crystal, case, method, remark, interatomic distance of the newly created In-O bond in the reaction product [Å], interatomic distance of the newly created C-Ti bond in the reaction product [Å]
bare rutile TiO2(110), "reaction InMe3 → InMe2* + Me* (dissociative adsorption), 1.15 nm² cell", r2SCAN+rVV10, sensitive to the slab's thickness, 2.13, 2.12